{"formula": "N2O* → N2* + O* on Ir(111) precovered with 7.8 Cl/nm²", "case": "simulation cell of 1.03 nm² in the surface plane", "xc": "rev-vdW-DF2", "remark": "the layer rearranges into a higher form than its reference, and a lower one may exist; the search may have missed a lower arrangement of the layer", "length of the breaking N-O bond in the transition state [Å]": 1.46, "magnitude of the imaginary frequency at the transition state in the rigid-slab approximation [cm-1]": 301, "net atomic Bader charges summed over the adsorbate in the transition state [e]": -0.64, "ZPE correction to Ea,fwd [eV]": -0.06}